compound  case  method  remark  (+/−) level relative to the valence band maximum [eV]  (+/−) level's depth below the conduction band minimum [eV]
amorphous InGaZnO4  interstitial H, mean over sites  HSE  this method failed its lab check; a learned potential made the glass; often metastable  3.46  -0.79